Simulation summary

At the DFT (r2SCAN) level, the Ca-Ir-Sn compound Ca₄IrSn₈ (Pmm2) shows a principal EFG component Vzz at the Ir site of -7.56 ×10²¹ V/m², an Ir quadrupolar asymmetry parameter ηQ of 0.17, an Ir quadrupolar coupling constant CQ (absolute value) of 149 MHz and a highest Ir NQR frequency of 75.0 MHz.
At the DFT (r2SCAN) level, Zr₃IrN (zirconium iridium nitride) (Cmcm) shows a principal EFG component Vzz at the Ir site of 35.7 ×10²¹ V/m², an Ir quadrupolar asymmetry parameter ηQ of 0.62, an Ir quadrupolar coupling constant CQ (absolute value) of 703 MHz and a highest Ir NQR frequency of 373 MHz.
At the r2SCAN+rVV10 level, TlHgRuCl₆ (thallium mercury ruthenium chloride) (C2) shows a principal EFG component Vzz at the Hg site of -11.0 ×10²¹ V/m², a Hg quadrupolar asymmetry parameter ηQ of 0.92, a Hg quadrupolar coupling constant CQ (absolute value) of 103 MHz and a highest Hg NQR frequency of 58.1 MHz.
At the DFT (r2SCAN) level, the La-Pt-Sn compound La₂PtSn₂ (C2/m) shows a principal EFG component Vzz at the Pt site of 14.0 ×10²¹ V/m² and a Pt quadrupolar asymmetry parameter ηQ of 0.46.
At the DFT (r2SCAN) level, BaAu2Al2 (I4/mmm) shows a principal EFG component Vzz at the Au site of 11.4 ×10²¹ V/m² and an Au quadrupolar asymmetry parameter ηQ of 0.00.
According to DFT (r2SCAN), LiY2OsO6 (P21/c) has a principal EFG component Vzz at the Os site of 3.36 ×10²¹ V/m², an Os quadrupolar asymmetry parameter ηQ of 0.73, an Os quadrupolar coupling constant CQ (absolute value) of 69.8 MHz and a highest Os NQR frequency of 37.8 MHz.
According to DFT (r2SCAN), the Nb-Fe-Pt compound NbFe₂Pt₃ (P4/mmm) has a principal EFG component Vzz at the Nb site of -0.85 ×10²¹ V/m², a Nb quadrupolar coupling constant CQ (absolute value) of 6.61 MHz and a highest Nb NQR frequency of 1.10 MHz.
At the r2SCAN+rVV10 level, Cs₉InO₄ (cesium indium oxide) (I4/mcm) shows a principal EFG component Vzz at the In site of -2.41 ×10²¹ V/m², an In quadrupolar asymmetry parameter ηQ of 0.00, an In quadrupolar coupling constant CQ (absolute value) of 45.1 MHz, a highest In NQR frequency of 7.51 MHz, a principal EFG component Vzz at the O site of 5.89 ×10²¹ V/m² and an O quadrupolar asymmetry parameter ηQ of 0.11.
According to DFT (r2SCAN), the Ca-Pt-Au compound Ca₃Pt₈Au (R3m) has a principal EFG component Vzz at the Au site of -1.18 ×10²¹ V/m², an Au quadrupolar asymmetry parameter ηQ of 0.00, an Au quadrupolar coupling constant CQ (absolute value) of 15.6 MHz and a highest Au NQR frequency of 7.78 MHz.
At the DFT (r2SCAN) level, IrPtB (iridium platinum boride) (P2₁/m) shows a principal EFG component Vzz at the B site of -0.40 ×10²¹ V/m², a B quadrupolar coupling constant CQ (absolute value) of 0.397 MHz and a highest B NQR frequency of 0.199 MHz.
At the r2SCAN+rVV10 level, the Ba-Au-Zn compound Ba₆Au₂Zn (Fmmm) shows a principal EFG component Vzz at the Au site of 5.29 ×10²¹ V/m², an Au quadrupolar asymmetry parameter ηQ of 0.11, an Au quadrupolar coupling constant CQ (absolute value) of 70.0 MHz and a highest Au NQR frequency of 35.1 MHz.
According to r2SCAN+rVV10, ordered Rb₂AuAs₀.₅P₀.₅ (Amm2) has a principal EFG component Vzz at the Au site of -55.3 ×10²¹ V/m², an Au quadrupolar asymmetry parameter ηQ of 0.04, an Au quadrupolar coupling constant CQ (absolute value) of 732 MHz and a highest Au NQR frequency of 366 MHz.
At the DFT (r2SCAN) level, eta-carbide-type Ir₂Ti₄O shows a principal EFG component Vzz at the Ir site of 6.62 ×10²¹ V/m², an Ir quadrupolar asymmetry parameter ηQ of 0.00, an Ir quadrupolar coupling constant CQ (absolute value) of 131 MHz and a highest Ir NQR frequency of 65.3 MHz.
At the DFT (r2SCAN) level, NaIr(SO4)2 (C2/m) shows a principal EFG component Vzz at the Ir site of 4.90 ×10²¹ V/m² and an Ir quadrupolar asymmetry parameter ηQ of 0.45.
According to r2SCAN+rVV10, KAuTe (potassium gold telluride) (P6₃/mmc) has a principal EFG component Vzz at the Au site of 38.6 ×10²¹ V/m² and an Au quadrupolar asymmetry parameter ηQ of 0.00.
According to DFT (r2SCAN), the Co-Rh-Pt compound Co₈Rh₂Pt (C2/m) has a principal EFG component Vzz at the Pt site of -2.01 ×10²¹ V/m² and a Pt quadrupolar asymmetry parameter ηQ of 0.05.
According to DFT (r2SCAN), BaAuScS₃ (barium gold scandium sulfide) (P2₁/m) has a principal EFG component Vzz at the Au site of 21.1 ×10²¹ V/m² and an Au quadrupolar asymmetry parameter ηQ of 0.21.
At the DFT (r2SCAN) level, the Ta-Ir compound Ta₈Ir (I4/mmm) shows a principal EFG component Vzz at the Ir site of 28.7 ×10²¹ V/m², an Ir quadrupolar asymmetry parameter ηQ of 0.00, an Ir quadrupolar coupling constant CQ (absolute value) of 566 MHz and a highest Ir NQR frequency of 283 MHz.
According to DFT (r2SCAN), La10GaSi5 (C2) has a principal EFG component Vzz at the Ga site of 4.17 ×10²¹ V/m², a Ga quadrupolar asymmetry parameter ηQ of 0.54, a Ga quadrupolar coupling constant CQ (absolute value) of 17.2 MHz and a highest Ga NQR frequency of 9.02 MHz.
At the DFT (r2SCAN) level, VFeSb (vanadium iron antimonide) (P-3m1) shows a principal EFG component Vzz at the Fe site of 5.60 ×10²¹ V/m², a Fe quadrupolar asymmetry parameter ηQ of 0.00, a principal EFG component Vzz at the Sb site of 2.06 ×10²¹ V/m², a Sb quadrupolar asymmetry parameter ηQ of 0.00, a Sb quadrupolar coupling constant CQ (absolute value) of 27.1 MHz and a highest Sb NQR frequency of 8.12 MHz.
According to DFT (r2SCAN), the Mg-Pt-Au compound Mg₈PtAu₂ (C2/m) has a principal EFG component Vzz at the Pt site of -6.98 ×10²¹ V/m², a Pt quadrupolar asymmetry parameter ηQ of 0.29, a principal EFG component Vzz at the Au site of 8.97 ×10²¹ V/m², an Au quadrupolar asymmetry parameter ηQ of 0.83, an Au quadrupolar coupling constant CQ (absolute value) of 119 MHz and a highest Au NQR frequency of 65.8 MHz.
According to DFT (r2SCAN), the V-Fe-Ir-Pt compound VFeIrPt (Pmmm) has a principal EFG component Vzz at the Ir site of -9.05 ×10²¹ V/m², an Ir quadrupolar asymmetry parameter ηQ of 0.97, an Ir quadrupolar coupling constant CQ (absolute value) of 178 MHz, a highest Ir NQR frequency of 102 MHz, a principal EFG component Vzz at the Pt site of 12.9 ×10²¹ V/m² and a Pt quadrupolar asymmetry parameter ηQ of 0.05.
At the r2SCAN+rVV10 level, ZnAuTe₂ (zinc gold telluride) (I-42d) shows a principal EFG component Vzz at the Au site of 2.15 ×10²¹ V/m² and an Au quadrupolar asymmetry parameter ηQ of 0.00.
At the DFT (r2SCAN) level, the Y-Au compound Y₂Au (Pnma) shows a principal EFG component Vzz at the Au site of -18.0 ×10²¹ V/m², an Au quadrupolar asymmetry parameter ηQ of 0.85, an Au quadrupolar coupling constant CQ (absolute value) of 239 MHz and a highest Au NQR frequency of 133 MHz.
According to r2SCAN+U, MnIn₂OsO₈ (manganese indium osmium oxide) (Cmmm) has a principal EFG component Vzz at the Mn site of -3.47 ×10²¹ V/m², a Mn quadrupolar asymmetry parameter ηQ of 0.09, a Mn quadrupolar coupling constant CQ (absolute value) of 27.7 MHz and a highest Mn NQR frequency of 8.28 MHz.
According to DFT (r2SCAN), Sc₄AuSnO (scandium gold tin oxide) (Cmcm) has a principal EFG component Vzz at the Au site of 22.2 ×10²¹ V/m², an Au quadrupolar asymmetry parameter ηQ of 0.19, an Au quadrupolar coupling constant CQ (absolute value) of 294 MHz and a highest Au NQR frequency of 148 MHz.
According to DFT (r2SCAN), Pd2PtSn2 (Cmc21) has a principal EFG component Vzz at the Pt site of 1.18 ×10²¹ V/m² and a Pt quadrupolar asymmetry parameter ηQ of 0.85.
According to DFT (r2SCAN), Y3Ir2PdIn3 (P-62m) has a principal EFG component Vzz at the Ir site of 31.1 ×10²¹ V/m², an Ir quadrupolar asymmetry parameter ηQ of 0.00, an Ir quadrupolar coupling constant CQ (absolute value) of 614 MHz and a highest Ir NQR frequency of 307 MHz.
At the DFT (r2SCAN) level, Sr₃IrO₆ (strontium iridium oxide) (P2₁/c) shows a principal EFG component Vzz at the Ir site of 2.90 ×10²¹ V/m², an Ir quadrupolar asymmetry parameter ηQ of 0.51, an Ir quadrupolar coupling constant CQ (absolute value) of 57.2 MHz and a highest Ir NQR frequency of 29.8 MHz.
At the DFT (r2SCAN) level, the La-Y-Cu compound La₂YCu (P4mm) shows a principal EFG component Vzz at the Y site of 4.03 ×10²¹ V/m², a principal EFG component Vzz at the Cu site of -1.19 ×10²¹ V/m², a Cu quadrupolar asymmetry parameter ηQ of 0.00, a Cu quadrupolar coupling constant CQ (absolute value) of 6.36 MHz and a highest Cu NQR frequency of 3.18 MHz.
According to DFT (r2SCAN), the Ba-Ca-Al compound BaCa₂Al (P4/mmm) has a principal EFG component Vzz at the Ba site of -9.50 ×10²¹ V/m², a Ba quadrupolar coupling constant CQ (absolute value) of 54.2 MHz, a highest Ba NQR frequency of 27.1 MHz, a principal EFG component Vzz at the Ca site of 0.12 ×10²¹ V/m², a Ca quadrupolar coupling constant CQ (absolute value) of 0.116 MHz and a highest Ca NQR frequency of 0.025 MHz.
According to DFT (r2SCAN), Sc2RhIrIn4 (Amm2) has a principal EFG component Vzz at the Ir site of 12.2 ×10²¹ V/m², an Ir quadrupolar asymmetry parameter ηQ of 0.97, an Ir quadrupolar coupling constant CQ (absolute value) of 241 MHz and a highest Ir NQR frequency of 138 MHz.